Calculated properties

crystal & symmetry & system & functional & remark & result \\
\hline
FeTeO3F & P21/c & neutral Cu interstitial, 48-atom cell & r2SCAN & not the ground state & calculated largest gap near E$_F$ 0.824 eV; calculated E$_{LUMO}$ − E$_{HOMO}$ 0.000 eV \\
Mg$_2$Cd$_3$SSe$_4$ & Imm2, orthorhombic & neutral vacant cadmium site (VCd) (next to 1 S and 3 Se), supercell of 30 atoms & MGGAC & - & calculated largest gap near E$_F$ 2.224 eV; calculated E$_{LUMO}$ − E$_{HOMO}$ 0.000 eV \\
Ga4Al3Sb7 & P1 & Zn substituting for Al (site 1 of 2), 1 in 6 & r²SCAN+rVV10 & - & calculated largest gap near E$_F$ 0.968 eV; calculated E$_{LUMO}$ − E$_{HOMO}$ 0.000 eV \\
SrY2F8 & P4/mmm & neutral F vacancy, 33-atom cell & HSE06 & - & calculated largest gap near E$_F$ 6.593 eV; calculated E$_{LUMO}$ − E$_{HOMO}$ 1.592 eV; net magnetic moment of the simulation cell (spin only) 1 μB; largest on-site spin moment 0.059 μB \\
Ac$_2$SiBr$_2$ & - & neutral vacant bromine site (VBr) in a sheet, supercell of 35 atoms & HSE06 & doubtful: the k-mesh, or the interpolation on it, may be too coarse & calculated largest gap near E$_F$ 0.643 eV \\
chalcopyrite CdSiSb$_2$ & - & - & HSE06 & - & calculated largest gap near E$_F$ 0.883 eV; calculated E$_{LUMO}$ − E$_{HOMO}$ 0.883 eV \\
MgCrO4 & C2/m & N substituting for O (site 3 of 5), 1 in 32 & HSE06 & - & calculated largest gap near E$_F$ 2.401 eV; calculated E$_{LUMO}$ − E$_{HOMO}$ 2.401 eV; net magnetic moment of the simulation cell (spin only) 1 μB; largest on-site spin moment 0.602 μB \\
trilithium niobate (Li$_3$NbO$_4$) & I$\bar{4}$3m, cubic & substitutional germanium on the niobium site (GeNb), 1 out of 4 & DD-r²SCANH & - & calculated largest gap near E$_F$ 4.958 eV; calculated E$_{LUMO}$ − E$_{HOMO}$ 0.000 eV; net magnetic moment of the simulation cell (spin only) 1 μB; largest on-site spin moment 0.263 μB \\